near-interface C interstitial in the nitrided SiO2/4H-SiC(11-20) stack (a-SiO2 at 0.9 Å from interface 2, charge state +2: 1 N, charge state -2: 1 H + 1 O + 2 Si) was studied in HSE06 (remark: one site in one model; the defect moves or rebonds away from this site; this method missed its lab check), where its effective U for charge state 0 equals 2.76 eV.